Simulation summary

Within r2SCAN+rVV10, CdSbSe2Cl (space group C2/m) is found to have an energy separation between the two highest valence bands of 0.21 eV.